At the transition-state theory on optB88-vdW//r²SCAN+rVV10 level, the reaction O-H* + Ru(C6H6)(chd) → O-Ru(chd)(C6H6·H)* (Ru(C6H6)(chd) = (benzene)(1,3-cyclohexadiene)ruthenium) on methylated amorphous SiO2 (a model of SiOCH), with 2.8 Si-CH3 and 1.4 OH per nm² (1.45 nm² cell, gas at 10 Pa) (remark: r2SCAN+rVV10 missed its lab check on sticking probabilities; a higher saddle may lie on the way; a lower path may exist; one patch of a glass that a learned potential made; the product can fall back, so it assumes a further step that takes 1 s; the slab may have a lower form; with estimated vibrations) shows a log₁₀ of the net reaction rate per surface site (s⁻¹) at 150 °C, side reactions ignored of -13.7, a log₁₀ of the net reaction rate per surface site (s⁻¹) at 250 °C, side reactions ignored of -14.1, a log₁₀ of the net reaction rate per surface site (s⁻¹) at 350 °C, side reactions ignored of -14.3 and a log₁₀ of the net reaction rate per surface site (s⁻¹) at 450 °C, side reactions ignored of -14.5.